First-principles data

At the HSE level, Cl on O's site next to F on O's site in α-Al2O3 [R-3c] (charge +1, spin 1/2, about C1 symmetry, nucleus: Al with 4 O at 1.77 to 2.01 Å and 1 Cl at 2.18 Å, 2.56 Å from the atom with the most spin) (remark: this charge is never the stable one; the sign means little, as η is near 1) shows an aluminum-27 nuclear quadrupole coupling eQV_zz/h of -6.23 MHz and a ηQ of 0.92.
According to PBEsol on r2SCAN geometries, dissolved Rh in CoSi2 [Fm-3m] (rich limits set by the pure elements or spontaneous vacancies, ignoring other compounds) (remark: not checked against measurements) has a Q_int (equilibrium, Co-rich, from the most stable site) of 2.62 eV and a Q_int (equilibrium, Si-rich, from the most stable site) of 3.41 eV.
At the r2SCAN ΔSCF level, an Al atom (bonded to 1 O at 1.84 Å and 8 Ti at 2.67 to 3.21 Å; bonded to the added O; 4.1 Å into the electrode from the electrode's outer plane) at interstitial O (4.0 Å into the electrode from the electrode's outer plane) in a stack of amorphous HfO2 between Ti3AlC(001) electrodes (remark: atoms' shifts narrowly missed their lab check; one small model of the interface; the stack's own moments are left out; the frozen core made Al's shifts 12% off in test molecules) shows a defect-induced shift in the Al 2p binding energy of the same atom of 0.55 eV.
According to harmonic transition-state theory on optB88-vdW//rev-vdW-DF2, the dissociation of adsorbed Co(CH2CHCH2)(CO)3 into adsorbed Co(CH2CHCH)(CO)3 and H on Co/Si-terminated CoSi(100) with 5.1 preadsorbed I atoms per nm² (1.56 nm² cell) (remark: the same calculation in rev-vdW-DF2 missed its lab check on clean surfaces' barriers; may be too fast, as any rise to the separated fragments isn't counted) has a log₁₀ of the forward rate constant kf (s⁻¹) at 200 °C of -8.8, a log₁₀ of the forward rate constant kf (s⁻¹) at 300 °C of -5.5, a log₁₀ of the forward rate constant kf (s⁻¹) at 400 °C of -3.2 and a log10(sr) at 300 °C, with sr the reactive sticking coefficient without blocking by the layer of -18.4.